- MgZrN<sub>2</sub> in No. 166, -1% biaxial strain in the (0001) plane: r2SCAN (remark: without LO-TO splitting) highest zone-center phonon frequency 654 cm-1
- fluorite-type LaH<sub>2</sub>, +3% biaxial strain in the (110) plane: HSE06 density of states within about 0.2 eV of the Fermi level 0.255 states/eV per atom, mean Fermi velocity 6.395 10⁵ m/s, energy relative to the unstrained cell 11.52 meV/atom, mean in-plane stress, positive in tension 3.960 GPa
- Ca<sub>3</sub>S<sub>2</sub>Se in No. 164, -3.6% biaxial strain in the (10-10) plane, other dimensions held: r²SCAN+D4 calculated band gap 2.33 eV
- NbMoSeTe<sub>3</sub> in No. 156: LDA calculated band gap 0.00 eV